Calculated properties

| crystal | symmetry | method | electron effective mass [m_e] |
|---|---|---|---|
| Ga4Se2TeS3 | P1 | BEEF-vdW | 0.20 |